crystal  symmetry  case  method  remark  result
Y8Pt8O27  Cm  (100) surface  r2SCAN  may be polar  surface energy 1.53 J m-2
CsTiWO₄(AsO₄)  P3  (0001) slab  r2SCAN  -  surface energy 0.27 J m-2
half-Heusler TiNiSi  -  temperature: 300  Boltzmann equation in r2SCAN  -  average lattice thermal conductivity at 300 K (r2SCAN) 38.0 W m-1 K-1; smallest eigenvalue of the κL tensor at 300 K (r2SCAN-BTE) 38.04 W m-1 K-1; max-to-min anisotropy ratio of the phonon thermal conductivity at 300 K from r²SCAN BTE calculations 1.00; mean relative phonon linewidth at 300 K (BTE, r2SCAN) 0.33 %; Wigner coherence term as a fraction of the total lattice thermal conductivity at 300 K (r2SCAN, Boltzmann transport) 0.31 %
Li₃Mn₅Ni₅Ge₅  I4̄m2  -  phonons alone in PBEsol, with the spins held in order, at 300 K  -  phonon-limited electron mean free path at 300 K 12.3 nm; electron-phonon resistivity ρe-ph at T = 300 K 13.66 micro-ohm cm
MnGaV₂O₈  P1̄  -  HSE06, on the structure from r2SCAN+U, of the electrons alone, at long wavelengths  -  refr. index 2.189; birefringence 0.234
PbHfS₃  R3c  -  r2SCAN+rVV10  -  magnetic moment 0.00 μB per atom
OsGaAl2  P42/mnm  -  r2SCAN  -  ρ 7.37 g/cm3; energy above the convex hull of competing phases 41 meV per atom; energy of cohesion 4.97 eV atom⁻¹
BaCd₂BiSb  Pnma  -  rev-vdW-DF2  -  formation energy from the elements -0.47 eV atom⁻¹
Ba₂MoO₅  Pna2₁  -  a fit to the RPA's screening (on r2SCAN's bands)  -  screening parameter 1.39 Å⁻¹
BaLa₄Si₃O₁₃  P6₃  temperature: 300  Boltzmann equation in PET-MAD, on a structure that the potential relaxed and DFT didn't  -  off-diagonal fraction κOD/κL at 300 K (phonon Boltzmann transport, MLFF) 36.61 %; proportion of heat-carrying phonon scattering due to 4-phonon interactions at 300 K (Peierls-Boltzmann equation, machine-learning force field) 10.1 %; phonon mean free path at 50% cumulative lattice thermal conductivity at 300 K (BTE, machine-learning potential) 12.0 nm; phonon thermal conductivity along a at 300 K from the BTE with MLIP force constants 1.20 W m-1 K-1; MLIP-BTE κl ∥ b at 300 K 1.20 W m-1 K-1; κL along c at 300 K (MLIP-BTE) 1.55 W m-1 K-1
MnFe₆Co₂  C2/m  (101̄) slab  r2SCAN  -  workfunction 3.82 eV
Ta₂GaC MAX phase  -  spin-orbit: if heavy  the bands' velocities (r2SCAN, with PBEsol's spin-orbit correction)  -  ħω_p (r2SCAN, incl. any SOC correction) 4.86 eV
ordered CsW₃Br₁.₅Cl₅.₅  R3  -  HSE06  -  calculated Eg 4.28 eV
BaY₄Si₃O₁₃  P6₃  -  r2SCAN  -  ρ 4.85 g/cm3; energy above the convex hull of competing phases 23 meV per atom; energy of cohesion 6.84 eV atom⁻¹
YAlTeO6  P312  temperature: 300  HSE06  -  κL along the highest-κL direction (BTE, HSE06, 300 K) 13.80 W m-1 K-1; average isotopically pure lattice thermal conductivity at 300 K (BTE, HSE06) 12.83 W m-1 K-1; 4-phonon scattering normalised by total scattering for heat-transporting modes at 300 K (phonon Boltzmann equation, HSE06 hybrid DFT) 2.7 %; HSE06 BTE mean free path Λ50 at 50% thermal conductivity accumulation at 300 K 48.0 nm; κph(300 K) along a from HSE06 Boltzmann transport calculations 13.80 W m-1 K-1; lattice contribution to the thermal conductivity along b at 300 K (Boltzmann transport, HSE06 hybrid functional) 13.80 W m-1 K-1
K₃V₅O₁₄ (potassium pentavanadate)  P31m  temperature: 300  Boltzmann equation in PET-MAD, on a structure that the potential relaxed and DFT didn't  -  phonon ⟨Γ/ω⟩ at 300 K (MLIP, BTE) 12.44 %
CaHfZrN₃  P3m1  -  PBEsol  -  ρ 7.85 g/cm3; energy above the convex hull of competing phases 1 meV per atom; density of states at the Fermi level 0.16 per eV per atom
BaSe₂ (barium diselenide)  C222₁  -  HSE06  -  calculated Eg 1.62 eV
CoGa  R3̄  -  r2SCAN  -  modulus of rigidity (G) 84 GPa; modulus of elasticity 217 GPa
InGa3As4  I-42m  -  r2SCAN+rVV10  -  formation energy from the elements -0.41 eV atom⁻¹
SrCdO₂  Pmmn  -  Boltzmann transport with scattering in proportion to the density of states (r2SCAN's bands fitted to HSE06's, with spin-orbit coupling)  -  thermoelectric power for 10²¹ holes/cm³ at 600 K assuming a relaxation time inversely proportional to the density of states 217 μV K⁻¹
MgBi₂  Pnnm  -  r2SCAN+rVV10  -  formation energy from the elements -0.11 eV atom⁻¹
ordered Cs₁.₅K₀.₅ReN₃  Aem2  -  r2SCAN  -  formation energy from the elements -0.48 eV atom⁻¹
GaSiAsSe  R3m  -  r2SCAN  -  average volume per atom 24.8 Å^3/atom
LiFe₂Ru₆Al₃  Immm  -  r2SCAN  -  ρ 8.60 g/cm3; energy above the convex hull of competing phases 94 meV per atom; energy of cohesion 5.24 eV atom⁻¹; density of states at the Fermi level 0.83 per eV per atom
Li₂PdH₄  I4/mmm  -  r2SCAN  -  modulus of rigidity (G) 12 GPa; modulus of elasticity 32 GPa
Fe4B6O13  I-42m  temperature: 300  Boltzmann equation in r2SCAN+U  without scattering by spins  average lattice thermal conductivity at 300 K (r2SCAN+U) 4.40 W m-1 K-1; κ_lat along the lowest-conductivity axis (T = 300 K, BTE, r²SCAN+U) 4.25 W m-1 K-1; lattice thermal conductivity anisotropy κ_max/κ_min at 300 K (r2SCAN+U, BTE) 1.04
Nd₂Cd₅S₈  P2/m  -  r2SCAN  -  average volume per atom 26.1 Å^3/atom
Be2Si5H10  P-1  -  r2SCAN  -  average volume per atom 17.5 Å^3/atom
KCa₃GaAl₂Ge₃O₁₄  Cm  -  G₀W₀@r2SCAN  -  calculated minimum direct G0W0 band gap without excitonic effects 6.52 eV
BaSrLa4Be2O10  P21  -  r2SCAN  -  absolute ratio of negative- to positive-Grüneisen mode contributions to thermal expansion at 300 K, calculated with r²SCAN 0.00 %; mean linear thermal expansion coefficient at 300 K within the full quasi-harmonic approximation (r2SCAN) 12.7 ppm/K; r2SCAN mismatch in average coefficient of linear thermal expansion at 300 K against a target of 17 × 10⁻⁶/K 5.3 ppm/K
BeGa₂O₄  R3̄  (134̄1) slab  r2SCAN  -  surface energy 1.47 J m-2